{"compound": "hafnium tin oxide Hf2SnO6", "space_group": "Pnnm", "method": "DFT-r2SCAN", "E_f [eV per atom]": -3.13}